DFT results

Au2Cs3I (space group P4/mmm, no. 123)
functional: GGA-PBEsol
harmonic mean of the directional hole effective masses: 0.310 mₑ
Hill shear modulus: 8.23 GPa
VRH Young's modulus: 20.61 GPa
C11: 24.49 GPa
C12: 8.86 GPa

ordered In0.4Ga0.2Al0.4As (space group I-4m2, no. 119)
functional: r2SCAN meta-GGA
harmonic mean of the directional hole effective masses: 0.157 mₑ
Hill shear modulus: 37.98 GPa
VRH Young's modulus: 95.99 GPa
C11: 126.3 GPa
C12: 26.40 GPa

Cs2TlInCl4 (space group P2/m)
functional: mTASK
remark: doubtful
harmonic mean of the directional hole effective masses: 2.157 mₑ

BAl4Sb5 (space group Cm, no. 8)
functional: GGA-PBEsol
harmonic mean of the directional hole effective masses: 0.156 mₑ
Hill shear modulus: 33.23 GPa
VRH Young's modulus: 84.05 GPa
VRH Poisson's ratio: 0.265
empirical Vickers hardness estimate: 5.018 GPa

ZnCs4P2 (space group R-3m, no. 166)
functional: r2SCAN meta-GGA
harmonic mean of the directional hole effective masses: 1.285 mₑ
highest Γ-point phonon frequency of the simulation cell: 413.1 1/cm

ZnBe4Se5 (space group I-4m2, no. 119)
functional: GGA-PBEsol
harmonic mean of the directional hole effective masses: 0.380 mₑ
Hill shear modulus: 46.68 GPa
VRH Young's modulus: 116.3 GPa
C11: 145.8 GPa
C12: 27.33 GPa

ordered Rb0.5K0.5CaAs (space group P4mm, no. 99)
functional: GGA-PBEsol
harmonic mean of the directional hole effective masses: 0.946 mₑ
Hill shear modulus: 10.77 GPa
VRH Young's modulus: 27.99 GPa
C11: 47.71 GPa
C12: 4.40 GPa

GaCsSe2 (space group C2/c, no. 15)
functional: mTASK
harmonic mean of the directional hole effective masses: 1.803 mₑ

Hg3S2Se (space group Cmc21, no. 36)
functional: HSE06 hybrid DFT
remark: doubtful: the gap is so narrow that the bands may be inverted
harmonic mean of the directional hole effective masses: 0.084 mₑ

BiTlNa2I3Br3 (space group P1, no. 1)
functional: vdW-DF-C09
harmonic mean of the directional hole effective masses: 1.074 mₑ

In2SSe2 (space group I41md, no. 109)
functional: r2SCAN meta-GGA
harmonic mean of the directional hole effective masses: 0.523 mₑ

ordered Al0.5Ga0.5AsO4 (space group I-4m2, no. 119)
functional: GGA-PBEsol
harmonic mean of the directional hole effective masses: 1.812 mₑ
highest Γ-point phonon frequency of the simulation cell: 900.6 1/cm